Simulation summary

Task: estimate the r²SCAN result for the metal atom (of those within 4 Å) whose 1s level changes most at an O vacancy (charge +2) in amorphous InGaZnO4 of low density (4.75 g/cm³) (remark: such values missed their lab check, which had only other elements; a learned potential made the glass; some sites aren't minima in HSE06; some sites include a lasting rearrangement of the glass).
Answer: mean magnitude of the ¹¹⁵In quadrupolar coupling constant C_Q over 13 sites where that atom is In 338 MHz, lower end of the range of ¹¹⁵In C_Q magnitudes at 13 indium sites 174 MHz, max abs(C_Q) for ¹¹⁵In over 13 sites where that atom is In 610 MHz, 1σ dispersion in the magnitude of C_Q (e²qQ/h) for ¹¹⁵In over 13 indium sites 120 MHz, mean magnitude of the ¹¹⁵In quadrupolar coupling constant C_Q over the 10 sites coordinated by 4 O 377 MHz and mean magnitude of the ¹¹⁵In quadrupolar coupling constant C_Q over the 3 sites coordinated by 5 O 208 MHz

Q: What does r²SCAN give for the metal atom (of those within 4 Å) whose 1s level changes most at interstitial H (charge +1) in amorphous phase of In-Ga-Zn-O with 5:1:6 cation stoichiometry (remark: such values missed their lab check, which had only other elements; a learned potential made the glass; some sites include a lasting rearrangement of the glass)?
A: The mean magnitude of the ¹¹⁵In quadrupolar coupling constant C_Q over 8 sites where that atom is In is 211 MHz, the lower end of the range of ¹¹⁵In C_Q magnitudes at 8 indium sites is 125 MHz, the max abs(C_Q) for ¹¹⁵In over 8 sites where that atom is In is 284 MHz and the 1σ dispersion in the magnitude of C_Q (e²qQ/h) for ¹¹⁵In over 8 indium sites is 65 MHz.

Q: What does r²SCAN give for the nearest metal to an H on metal at an O vacancy holding one H (charge +1) in a-In-Zn-O (cation ratio In:Zn = 1:1) (remark: such values missed their lab check, which had only other elements; a learned potential made the glass; some sites include a lasting rearrangement of the glass)?
A: The mean magnitude of the ¹¹⁵In quadrupolar coupling constant C_Q over 6 sites where that atom is In is 216 MHz, the lower end of the range of ¹¹⁵In C_Q magnitudes at 6 indium sites is 160 MHz, the max abs(C_Q) for ¹¹⁵In over 6 sites where that atom is In is 259 MHz and the 1σ dispersion in the magnitude of C_Q (e²qQ/h) for ¹¹⁵In over 6 indium sites is 39 MHz.

Task: estimate the HSE06 on r²SCAN geometries result for the nearest metal to an H on metal at an O vacancy holding two H (charge +2) in amorphous phase of In-Ga-Zn-O with 10:1:1 cation stoichiometry (remark: such values missed their lab check, which had only other elements; a learned potential made the glass).
Answer: mean magnitude of the ¹¹⁵In quadrupolar coupling constant C_Q over 4 sites where that atom is In 182 MHz, lower end of the range of ¹¹⁵In C_Q magnitudes at 4 indium sites 66 MHz, max abs(C_Q) for ¹¹⁵In over 4 sites where that atom is In 303 MHz and 1σ dispersion in the magnitude of C_Q (e²qQ/h) for ¹¹⁵In over 4 indium sites 103 MHz